Simulation summary

Calculations on the point defect Oᵢ⁰ in ordered Mg₀.₅Zn₀.₅O [R3m] (28-site supercell, all Δμ = 0 relative to the elemental phases) with MACE-MPA-0 (machine-learned potential) yield a defect formation energy of 1.17 eV. Calculations on the point defect Si_Pd⁰ in PdNiSi₄ [R3̄m] (24-site supercell, all Δμ = 0 relative to the elemental phases) with PET-OMat-S (machine-learned potential) (remark: doubtful: it relaxed to a cell whose proportions differ from the given one's by over 8%) yield a defect formation energy of 1.95 eV. Calculations on the point defect V_Cd⁰ in CdInAlO₄ [R3m] (28-site supercell, all Δμ = 0 relative to the elemental phases) with MACE-MPA-0 (machine-learned potential) yield a defect formation energy of 3.95 eV. Calculations on the point defect V_Ba⁰ in Ba₂TiPbO₆ [P4mm] (30-site supercell, all Δμ = 0 relative to the elemental phases) with r2SCAN (remark: doubtful) yield a defect formation energy of 9.80 eV. Calculations on a neutral P-on-In antisite (site 1 of 2) in In3AlP4 [P-4m2] (32-atom cell, from the pure elements) with PBE yield a defect formation energy of 2.23 eV. Calculations on the point defect Hf_Ni⁰ in HfNi₂Si₂ [I4/mmm] (25-site supercell, all Δμ = 0 relative to the elemental phases) with PET-OMat-S (machine-learned potential) yield a defect formation energy of 2.38 eV. Calculations on the point defect V_O⁰ in 2H-copper aluminum dioxide (32-site supercell, all Δμ = 0 relative to the elemental phases) with MACE-MPA-0 (machine-learned potential) yield a defect formation energy of 6.07 eV. Calculations on the point defect Liᵢ⁰ in cubic aluminium antimonide (32-atom supercell, Sb-rich conditions) with PBE+D3(BJ) yield a defect formation energy of 0.39 eV.